| formula | symmetry | case | theory | magnetic moment [μB per atom] |
|---|---|---|---|---|
| AlC2Cr4Sn | No. 187 | +1.2% biaxial strain parallel to (0001) | revTPSS | 0.45 |
| CeAu4Si2 | Cmmm | +3% biaxial strain in the (100) plane | LDA (VWN) | 0.11 |
| HCrO2 | Cmcm | - | DFT (LDA) | 0.75 |
| EuH2 | Fm-3m | - | DFT-PBEsol | 2.31 |